formula & space group & system & observed & theory & remark & result \\
\hline
Y$_{2}$TiLi$_{6}$ & P6/mmm & - & - & r2SCAN meta-GGA & - & density of states within about 0.2 eV of the Fermi energy 0.690 states/eV per atom; spin polarization around the Fermi energy 20.98 %; max. atomic spin moment m$_{s}$ 1.626 μB \\
VAg3 & Pm-3m & - & - & HSE06 hybrid DFT & - & density of states within about 0.2 eV of the Fermi energy 0.279 states/eV per atom; spin polarization around the Fermi energy -15.51 %; max. atomic spin moment m$_{s}$ 2.810 μB \\
URh2Ge2 & P4/nmm & - & - & r2SCAN meta-GGA & not the ground state & density of states within about 0.2 eV of the Fermi energy 0.855 states/eV per atom; spin polarization around the Fermi energy 49.31 %; max. atomic spin moment m$_{s}$ 2.352 μB \\
ScNi$_{6}$Zn & P$\bar{6}$m2 & - & - & r2SCAN meta-GGA & - & density of states within about 0.2 eV of the Fermi energy 0.809 states/eV per atom; spin polarization around the Fermi energy -63.40 %; max. atomic spin moment m$_{s}$ 0.392 μB \\
B2 TaMo & - & - & - & HSE06 hybrid DFT & - & density of states within about 0.2 eV of the Fermi energy 0.582 states/eV per atom; mean carrier speed at the Fermi energy 8.175 10⁵ m/s \\
Nb$_{5}$Ir & Cmmm & under an applied pressure of 8 GPa & - & MS-B86bl & - & density of states within about 0.2 eV of the Fermi energy 0.558 states/eV per atom \\
Y$_{2}$FeC$_{2}$ & C2/m & ferromagnetic order & - & DFT-LDA & - & density of states within about 0.2 eV of the Fermi energy 0.652 states/eV per atom; spin polarization around the Fermi energy 10.81 %; max. atomic spin moment m$_{s}$ 0.496 μB \\
V$_{2}$Au & C2/m & +1% (100) biaxial strain & - & r2SCAN meta-GGA & - & density of states within about 0.2 eV of the Fermi energy 0.942 states/eV per atom; E$_{strain}$ 2.126 meV atom⁻¹; mean biaxial stress (tension positive) 2.368 GPa \\
Ta5W3 & R32 & -1% uniaxial strain along [0001] & - & DFT (PBEsol) & - & density of states within about 0.2 eV of the Fermi energy 1.044 states/eV per atom; E$_{strain}$ 0.451 meV atom⁻¹; σ (uniaxial, tension positive) -1.171 GPa \\
Ta$_{2}$PtAl$_{3}$ & R$\bar{3}$m & - & - & DFT (PBEsol) & - & density of states within about 0.2 eV of the Fermi energy 0.415 states/eV per atom \\
Pd2Au3CoIn3 & P-62m & at 5 GPa & - & DFT-LDA & - & density of states within about 0.2 eV of the Fermi energy 0.538 states/eV per atom; spin polarization around the Fermi energy -36.13 %; max. atomic spin moment m$_{s}$ 1.438 μB \\
ScV$_{2}$ & P6/mmm & - & - & DFT-LDA & - & density of states within about 0.2 eV of the Fermi energy 1.109 states/eV per atom; mean carrier speed at the Fermi energy 2.636 10⁵ m/s \\
TiPd$_{4}$Ge$_{3}$ & I4/mmm & - & - & optB88-vdW & - & density of states within about 0.2 eV of the Fermi energy 0.417 states/eV per atom \\
CuGe$_{4}$Se$_{3}$Te$_{2}$ & I4mm & under an applied pressure of 3 GPa & - & optB88-vdW & - & density of states within about 0.2 eV of the Fermi energy 0.444 states/eV per atom \\
AuHf$_3$N & Pm$\bar{3}$m & - & - & r2SCAN meta-GGA & - & density of states within about 0.2 eV of the Fermi energy 0.491 states/eV per atom \\
Zr$_{3}$TaIn$_{2}$C$_{2}$ & P3m1 & - & - & r2SCAN meta-GGA & - & density of states within about 0.2 eV of the Fermi energy 0.333 states/eV per atom; arithmetic mean of the Voigt and Reuss shear moduli 89.21 GPa; aggregate Young's modulus Y (VRH) 219.7 GPa; elastic stiffness constant C$_{11}$ 251.5 GPa; elastic stiffness constant C$_{12}$ 61.82 GPa; elastic stiffness constant C$_{13}$ 90.05 GPa \\
W$_{2}$N & P$\bar{3}$1m & - & W2N (fcc, Fm-3m): Young's modulus = 388 GPa (N-deficient film, residual compressive stress 1.78 GPa) & DFT (PBEsol) & - & density of states within about 0.2 eV of the Fermi energy 0.536 states/eV per atom; arithmetic mean of the Voigt and Reuss shear moduli 139.9 GPa; aggregate Young's modulus Y (VRH) 371.5 GPa; elastic stiffness constant C$_{11}$ 525.8 GPa; elastic stiffness constant C$_{12}$ 214.4 GPa; elastic stiffness constant C$_{13}$ 323.0 GPa \\
Sc$_{4}$RhCo$_{2}$Hg & R$\bar{3}$m & +2.4% (0001) biaxial strain & - & HSE06 hybrid DFT & - & density of states within about 0.2 eV of the Fermi energy 0.368 states/eV per atom; spin polarization around the Fermi energy 5.04 %; max. atomic spin moment m$_{s}$ 1.840 μB \\
Hf$_{2}$Si & I4/mcm & [100] axis strained by +3%, remaining dimensions unchanged & - & r2SCAN meta-GGA & - & density of states within about 0.2 eV of the Fermi energy 0.364 states/eV per atom; E$_{strain}$ 13.59 meV atom⁻¹; σ (uniaxial, tension positive) 7.699 GPa \\
La$_{4}$Co$_{2}$ZnCd$_{2}$ & Pm & - & - & vdW-DF3-opt2 & - & density of states within about 0.2 eV of the Fermi energy 0.827 states/eV per atom \\
MgLa$_{2}$FeO$_{6}$ & C2/m & under an applied pressure of 6 GPa & - & optPBE-vdW & - & density of states within about 0.2 eV of the Fermi energy 0.503 states/eV per atom; spin polarization around the Fermi energy -100 %; max. atomic spin moment m$_{s}$ 1.629 μB \\
CoNiMn2 & P-6m2 & - & - & AM05 & - & density of states within about 0.2 eV of the Fermi energy 1.465 states/eV per atom \\
AgAl$_{5}$ & P4/mmm & - & - & DFT-LDA & - & density of states within about 0.2 eV of the Fermi energy 0.356 states/eV per atom \\
Sc$_{2}$CoAs & Amm2 & -2.4% (010) biaxial strain & - & mBEEF & - & density of states within about 0.2 eV of the Fermi energy 0.767 states/eV per atom; mean carrier speed at the Fermi energy 2.398 10⁵ m/s \\
AgRuNi$_{2}$C & P4/mmm & - & - & LAK & - & density of states within about 0.2 eV of the Fermi energy 1.060 states/eV per atom \\
Mg$_{2}$LuAu$_{2}$Ga$_{2}$ & R$\bar{3}$m & - & - & MS2 & - & density of states within about 0.2 eV of the Fermi energy 0.433 states/eV per atom \\
Hf$_{2}$W$_{7}$ & P$\bar{3}$m1 & -3% (0001) biaxial strain & - & r2SCAN+rVV10 & - & density of states within about 0.2 eV of the Fermi energy 0.591 states/eV per atom \\
Mg$_{4}$GaPb$_{5}$ & P4/mmm & - & - & DFT (PBEsol) & - & density of states within about 0.2 eV of the Fermi energy 0.431 states/eV per atom \\
AuCrFe$_2$N & P4/mmm & - & - & MVS & - & density of states within about 0.2 eV of the Fermi energy 0.720 states/eV per atom; spin polarization around the Fermi energy -40.13 %; max. atomic spin moment m$_{s}$ 2.785 μB \\
Cr4Zn2CO & P-3m1 & - & - & DFT-LDA & not the ground state; doubtful & density of states within about 0.2 eV of the Fermi energy 1.066 states/eV per atom \\
MgSc3N & Cmmm & - & - & r2SCAN meta-GGA & doubtful: the average over energy may be far from the value at the Fermi level itself, and can even change the other way & density of states within about 0.2 eV of the Fermi energy 0.662 states/eV per atom \\
ZrTeS$_{2}$ & Pm & +3% (001) biaxial strain & - & rev-vdW-DF2 & - & density of states within about 0.2 eV of the Fermi energy 0.112 states/eV per atom; E$_{strain}$ 11.19 meV atom⁻¹; mean biaxial stress (tension positive) 1.913 GPa \\